First-principles data

| Crystal | Space group | Case | Method | Remark | Mean electron mass [m_e] |
|---|---|---|---|---|---|
| MgO₅Zn₄ | Cm, no. 8 | - | DFT-PBEsol | - | 0.18 |
| Ge₂SSe | P2₁/m, no. 11 | 2D slab, layer count 2 | rev-vdW-DF2 | doubtful | 1.48 |
| CdI2-type I₂Mg | - | 2D slab, layer count 3 | PBE+D3(BJ) | doubtful: the result may have an error that comes from the set-up or the analysis | 0.40 |
| P-AuBr | - | 2D slab, 1-layer slab | revTPSS | doubtful | 1.79 |